Simulation summary

1. barium hexathiohypodiphosphate(011) slab (P21/c), BaS-terminated, with S beneath, from the bulk band edges: r2SCAN+rVV10 electron affinity (EA) 2.31 eV
2. ZnAl2GeN4 (I-42m), (110) surface, ending in ZnGeN2 over N, from the bulk band edges: r2SCAN electron affinity (EA) 3.08 eV
3. InGa3N4(11-1) slab (Cm), InGaN2-terminated, with Ga2N2 beneath, from the bulk band edges: HSE06 electron affinity (EA) 3.29 eV
4. Na2MnGeO4 (Pc), (011) surface, ending in half a plane of Na over O, from the bulk band edges: HSE06 electron affinity (EA) 2.32 eV
5. CrTiTaO6(100) slab (P42nm), terminated by 3 O, with CrTiTa beneath, from the bulk band edges: r2SCAN+U electron affinity (EA) 5.27 eV
6. ZnNiO2(10-11) slab (R-3m), terminated by a half-occupied layer of Zn, with O beneath, from the bulk band edges: r2SCAN+U electron affinity (EA) 2.54 eV
7. BaGe7P12 (R-3), (10-11) surface, ending in half a plane of Ba over Ge, from the bulk band edges: r2SCAN electron affinity (EA) 3.25 eV
8. BaFeF4 (Cmc21), (100) surface, ending in half a plane of BaFeF4 over BaFeF4, from the bulk band edges: r2SCAN+U electron affinity (EA) 0.54 eV